DFT results

Cd<sub>3</sub>Li<sub>2</sub>S<sub>3</sub>SiTe<sub>3</sub> (011) surface [P1]
functional: r²SCAN
E<sub>surf</sub>: 0.33 J m⁻²

ErIrBe₄ (100) surface [F4̄3m]
functional: r²SCAN
E<sub>surf</sub>: 2.19 J m⁻²

chalcopyrite N<sub>2</sub>SiZn (101) surface
functional: r²SCAN
remark: may be polar
E<sub>surf</sub>: 2.87 J m⁻²

B<sub>2</sub>N<sub>3</sub>Ni<sub>2</sub>Sm<sub>3</sub> (110) surface [I4/mmm], NSP calculation
functional: r²SCAN
E<sub>surf</sub>: 1.36 J m⁻²

B<sub>4</sub>Co<sub>4</sub>CuFeNi<sub>2</sub> (110) surface [Pm]
functional: r²SCAN
E<sub>surf</sub>: 2.52 J m⁻²

BiGaIn<sub>2</sub>O<sub>5</sub> (11-20) surface [P-6m2]
functional: r²SCAN
E<sub>surf</sub>: 1.07 J m⁻²

AlOs<sub>2</sub>Ti (001) surface [P4/mmm]
functional: r²SCAN
E<sub>surf</sub>: 2.87 J m⁻²

Hf<sub>2</sub>Os<sub>4</sub>ScZr (112) surface [I4/mmm]
functional: r²SCAN
E<sub>surf</sub>: 2.88 J m⁻²

BSc<sub>2</sub>SeSi (21-30) surface [P6<sub>3</sub>/mmc]
functional: r²SCAN
E<sub>surf</sub>: 1.28 J m⁻²

ZnS [Pnma], (100) surface
functional: r²SCAN+D4
E<sub>surf</sub>: 0.31 J m⁻²

CdCuRbTe<sub>2</sub> (001) surface [Pnma]
functional: r²SCAN+rVV10
E<sub>surf</sub>: 0.38 J m⁻²

Ga<sub>3</sub>LaO<sub>6</sub> (110) surface [C2/c]
functional: r²SCAN
E<sub>surf</sub>: 0.87 J m⁻²

orthorhombic Bi<sub>4</sub>O<sub>12</sub>Ti<sub>3</sub> (010) surface [Aea2]
functional: r²SCAN
E<sub>surf</sub>: 1.04 J m⁻²

BaBi<sub>4</sub>O<sub>15</sub>Sn<sub>2</sub>Ti<sub>2</sub> (113) surface [Cmc2<sub>1</sub>]
functional: r²SCAN
E<sub>surf</sub>: 0.94 J m⁻²

4H-GaN (21-30) surface
functional: r²SCAN
E<sub>surf</sub>: 2.07 J m⁻²

MgSiAs2 [Pna21], (120) surface
functional: r²SCAN
E<sub>surf</sub>: 0.66 J m⁻²